First-principles data

Calculations on an O atom (neighbours Ga at 1.85 Å (which has 4 O), Zn at 1.99 Å (4 O), In at 2.20 Å (5 O), In at 2.54 Å (4 O); 3.18 Å from the defect) at an O vacancy (charge +1; the missing O was bonded to 2 In and 2 Zn; nearest metals In at 1.9 Å, Zn at 2.2 Å, In at 2.3 Å, Zn at 2.6 Å and In at 3.4 Å) in non-crystalline In–Ga–Zn oxide with [In]:[Ga]:[Zn] = 4:2:3 with HSE06 on r2SCAN geometries (remark: not checked against measurements; a learned potential made the glass; this form is never the stable one in HSE06) yield a ¹⁷O isotropic hfcc of -95.0 MHz, a smallest-magnitude ¹⁷O A-tensor principal component of -79.0 MHz, a ¹⁷O HFC tensor principal value of intermediate magnitude of -80.0 MHz and a largest-magnitude ¹⁷O A-tensor principal component of -125 MHz. Calculations on an O atom (neighbours Ga at 2.12 Å (which has 5 O), In at 2.12 Å (6 O), In at 2.17 Å (5 O), In at 2.18 Å (4 O); 3.75 Å from the defect) at an O vacancy holding one H (charge 0; as H on metal; the missing O was bonded to 4 In; nearest metals In at 2.1 Å, In at 2.2 Å, In at 2.6 Å, In at 2.7 Å and Ga at 3.6 Å) in low-density a-InGaZnO₄ (ρ = 5.53 g/cm³) with r2SCAN meta-GGA (remark: not checked against measurements; a learned potential made the glass; this form is never the stable one in HSE06) yield a ¹⁷O isotropic hfcc of -35.5 MHz, a smallest-magnitude ¹⁷O A-tensor principal component of -25.0 MHz, a ¹⁷O HFC tensor principal value of intermediate magnitude of -25.2 MHz and a largest-magnitude ¹⁷O A-tensor principal component of -56.3 MHz.